Computed values

MACE-MPA-0 (machine-learned potential) run on intermetallic MgMnRhPt [F-43m] finished: formation energy = -0.52 eV/atom
DFT (PBEsol) run on Mg3SnSi2O8 [C2/m], ε_biax = +2% in the (100) plane finished: hole mass (harmonic mean over directions) = 2.387 m_e, energy relative to the unstrained cell = 5.428 meV/atom, mean in-plane stress, positive in tension = 3.717 GPa
r2SCAN+rVV10 run on Mg3CdZn2Se6 (magnesium cadmium zinc selenide) [Cm] (remark: doubtful: it includes the strain energy of another functional's geometry) finished: formation energy = -1.11 eV/atom
hybrid DFT (HSE06) run on Li2Se2SbPS2 [Pm] finished: theoretical band gap = 0.00 eV